Simulation summary

Ru (ruthenium) [P63/mmc, no. 194], random substitution of ruthenium by fluorine, defect-to-lattice-site ratio 3.1:100 | PBEsol (remark: many defects may have changed form on relaxing) | root-mean-square displacement of the atoms from their lattice sites: 0.13 Å | largest principal strain against the perfect crystal at equal volume (in any cell, uncertain by up to 2 points): 0.2 %
RuAl (ruthenium aluminide) [Pm-3m, no. 221], random substitution of aluminum by zirconium, Al-site fraction 12%, overall site fraction 6.1/100 | PBEsol | root-mean-square displacement of the atoms from their lattice sites: 0.06 Å | largest principal strain against the perfect crystal at equal volume (in any cell, uncertain by up to 2 points): 0.2 %